compound	space group	system	theory	remark	result
diamond cubic Si	Fd-3m	Ga on Si's site next to interstitial C, charge -1, atom: C with 3 Si at 1.75 to 1.81 Å, part of the defect	r²SCAN ΔSCF	such values missed their lab check; one k-point can split like atoms by about 0.3 eV	C 1s XPS chemical shift vs. C on the Si site (q = 0) -2.88 eV; C 1s initial-state CLS vs. C_Si (q = 0) -2.82 eV; final-state relaxation contribution to the C 1s BE shift (reference: C on the Si sublattice at charge 0) -0.06 eV
Os	P63/mmc	unsupported (0001) film with a thickness of 3.02 nm, made, 14 atomic layers, 300 K, current along [11-20]	PBEsol on rescaled r²SCAN geometries	not checked against measurements	conductance per unit width in the ballistic limit 48.5 G₀/nm; area-normalized ballistic conductance 1.25 ×10¹⁵ S/m²; conductance per unit cross section relative to bulk in the ballistic limit 1.05; ratio of electrical conductivity to that of the bulk for a common constant relaxation time 0.986
β-Si3N4	-	complex formed by a B-for-Si substitution and a C-for-Si substitution, charge 0, spin 1/2, about C1 symmetry, nucleus: Si with 4 N at 1.72 to 1.73 Å, 1.72 Å from the atom with the most spin, the lower in isotropic coupling's size of 2 such	HSE06	the isotropic part lacks core polarization	²⁹Si isotropic hf coupling (Axx + Ayy + Azz)/3 30.5 MHz; ²⁹Si anisotropic hyperfine parameter b (with A∥ = a + 2b) 0.69 MHz
vapor-phase conversion of ZrF4 and SiH3 into ZrF3 and SiH3F by an abstraction mechanism	-	-	ωB97X-D3(BJ)	-	entropy of activation at 298 K and 1 bar (doublet pathway, from separated reactants) -127.7 J/(mol K); change in zero-point energy on going from the free reactants to the doublet transition state 7.7 kJ mol⁻¹
InGaZnO4 in the amorphous state	-	reaction Zn-O + H2O → Zn-OH + H-O of one molecule with one Zn-O bond, at one 1.98 Å bond picked as typical, with the attacked Zn bonded to 4 O, and the leaving O to 3 Zn and 1 In at angles of 86°, 109° and 114° to the bond	r²SCAN+rVV10	a learned potential made the glass	calculated supercell bandgap at the Γ point prior to insertion of the molecule 1.32 eV
O vacancy next to 2 substitutional N on 2 neighboring O sites, near the interface of amorphous HfO2 on amorphous InGa3Zn2O8	-	0.7 Å into the amorphous InGa3Zn2O8 from interface 1	TASK	one site in one model; a metastable level in HSE06; the glass itself may hold the carrier; the same calculation in HSE06 missed its lab check	(-1/-2) charge transition level above the VBM of amorphous InGa3Zn2O8 1.91 eV
alpha-quartz SiO2	P3221	complex formed by a F-for-O substitution and a Si vacancy defect, charge -2, spin 1/2, about C1 symmetry, nucleus: O with 1 Si at 1.60 Å, with the most spin	HSE06	HSE06, which gave the structure, may spread the hole too far	¹⁷O principal hyperfine coupling constant (smallest in magnitude) 24.7 MHz; ¹⁷O principal hyperfine coupling constant (middle by magnitude) 27.3 MHz; ¹⁷O A-tensor eigenvalue of largest magnitude -272 MHz; core contribution to the ¹⁷O Fermi contact term 83.7 MHz
cyclo[C(CH2CH3)CH2CH2CH2CH]* → cyclo[C(CH2CH3)CH2CH2CHCH]* + H* on Al/Co-terminated CoAl(110)	-	-	r²SCAN+rVV10//rev-vdW-DF2	the same calculation in rev-vdW-DF2 missed its lab check; the slab's lower magnetic state isn't used	forward barrier Ea,fwd, referenced to the adsorbed reactant 0.20 eV; Ea,app (from the gas-phase reactant) -1.14 eV
gaseous TaCl4(NEt2)	-	name: tetrachloro(diethylamido)tantalum	binary-encounter-Bethe (BEB) theory on Hartree-Fock orbitals with an ωB97M-V threshold	not checked against measurements; Hartree-Fock's electronic state may differ from DFT's	total electron impact ionisation cross-section at 10 eV 0.0494 Å²; total electron impact ionisation cross-section at 12 eV 0.372 Å²; total electron impact ionisation cross-section at 15 eV 2.58 Å²; total electron impact ionisation cross-section at 20 eV 8.96 Å²; total electron impact ionisation cross-section at 30 eV 18.1 Å²; total electron impact ionisation cross-section at 50 eV 25.9 Å²
pre-reaction adduct of WCl5 with the CH2SiH2CH2SiH2 ring en route to W(CH2SiH2CH2SiH2Cl)Cl4 in the gas phase	-	doublet; second reactant: a molecular model of a carbosilane ring of two Si; surface modeled: a low-k organosilicate	PW6B95-D3(BJ)//ωB97X-D3(BJ)	not checked against measurements; strong spin-orbit coupling is left out	enthalpy change from the free reactants at 298 K -41.4 kJ mol⁻¹
interstitial O in amorphous In-Ga-Zn oxide (In:Ga:Zn = 1:2:1)	-	charge 0, as a peroxide ion, with O bonded to Zn at 2.00 Å, Zn at 2.03 Å, Zn at 2.14 Å, and O bonded to Ga at 2.03 Å	r²SCAN	a learned potential made the glass	bond length d(O-O) 1.497 angstrom; largest harmonic vibrational wavenumber with only the defect atoms free to move 857 cm-1; mean Bader atomic charge QB of the specified O atoms -0.72 e
2H-MoSe2	-	C-for-Se substitution, with the pure elements as reservoirs	rev-vdW-DF2 with HSE06 band edges	not checked against measurements	defect formation enthalpy with the Fermi energy at midgap 3.24 eV; favoured charge state with the Fermi energy at the middle of the band gap 0.00 e
the reaction MoOF4(g) + 3 HCOOH(g) → Mo(s) + 3 CO2(g) + H2O(g) + 4 HF(g)	-	-	rev-vdW-DF2	this method missed its lab check, putting depositions too far uphill	electronic energy change of the reaction, ΔE 1.30 eV; reaction free energy ΔG(T = 200 °C, pi = 1 bar for each gas) -1.26 eV; reaction free energy ΔG(T = 300 °C, pi = 1 bar for each gas) -1.76 eV; reaction free energy ΔG(T = 400 °C, pi = 1 bar for each gas) -2.26 eV
amorphous mixed oxide of indium, gallium and zinc in the atomic proportions 3:1:2	-	O atom (bonded to 2 In and 2 Zn; 3.57 Å from the defect) at interstitial H (charge -1; as H on metal; nearest metals Ga at 1.6 Å, Zn at 2.1 Å, In at 3.1 Å, Zn at 3.2 Å and In at 3.3 Å)	r²SCAN	not checked against measurements; a learned potential made the glass; usually not the lowest form at this charge; includes a lasting rearrangement of the glass; without the cell's charged background, about 0.2 eV higher per unit of positive charge; with the core hole its sign may differ	O 1s BE shift (initial state only) vs. mean O BE of the defect-free film 0.10 eV; O 1s BE shift (initial state only, same atom, defective minus pristine) -0.08 eV
gaseous AgCl(CNMe)	-	name: chloro(methyl isocyanide)silver	ωB97M-V//ωB97X-D3(BJ)	not checked against measurements	vertical ionisation energy (VIE) 9.15 eV; IE_ad 9.08 eV; adiabatic electron affinity (AEA) 0.57 eV; anion vertical detachment energy 1.66 eV
the reaction H2O* + O* → 2 OH* on Al-terminated θ-CuAl2(001)	-	-	rev-vdW-DF2	-	oxygen-hydrogen distance in the activated complex (bond being broken) 0.99 angstrom; H–O distance in the transition state, forming bond 1.93 angstrom; magnitude of the imaginary frequency at the transition state in the rigid-slab approximation 12 cm-1; net QTAIM charge on the adsorbate in the transition state -1.81 e; zero-point energy contribution to the forward activation barrier 0.02 eV